Na3LuBr6 (R3); DFT (PBEsol); elastic stiffness c13 14.23 GPa; elastic stiffness c33 26.92 GPa; elastic stiffness c44 8.53 GPa; Voigt-Reuss-Hill Poisson ratio ν_VRH 0.330; longitudinal wave speed cL in a polycrystal 2.672 km s⁻¹; speed of sound (shear waves, polycrystal) 1.347 km s⁻¹
V2InN (R-3m); DFT (PBEsol); elastic stiffness c13 111.1 GPa; elastic stiffness c33 279.7 GPa; elastic stiffness c44 51.93 GPa; isotropically averaged Drude plasma energy 4.834 eV; bare in-plane plasma frequency ωp,ab 4.812 eV; bare c-axis plasma frequency ωp,c 4.877 eV
RbCaH2F (P4/mmm); DFT (PBEsol); elastic stiffness c13 16.05 GPa; elastic stiffness c33 114.3 GPa; elastic stiffness c44 20.22 GPa; Voigt-Reuss-Hill Poisson ratio ν_VRH 0.215; longitudinal wave speed cL in a polycrystal 4.779 km s⁻¹; speed of sound (shear waves, polycrystal) 2.881 km s⁻¹
AgCu2Ti (I-4m2); DFT (PBEsol); elastic stiffness c13 136.5 GPa; elastic stiffness c33 173.5 GPa; elastic stiffness c44 83.58 GPa; isotropically averaged Drude plasma energy 3.869 eV; bare in-plane plasma frequency ωp,ab 4.304 eV; bare c-axis plasma frequency ωp,c 2.805 eV